DFT results

Crystal & Symmetry & System & Theory & Result \\
\hline
rhombohedral lithium silver lead chloride (LiAgPb$_2$Cl$_6$) & R3 & neutral Ag-on-Pb antisite ($\mathrm{Ag_{Pb}}$) (site 1 of 2), 40-atom cell, from the pure elements & DFT (PBEsol) & energy of formation 2.74 eV \\
NiAs-type titanium monosulfide & - & Br-on-S substitution ($\mathrm{Br_{S}}$), 1 in 18 & optB88-vdW & density of electronic states g(E) within roughly 0.4 eV on either side of the Fermi level 0.692 states/eV per atom \\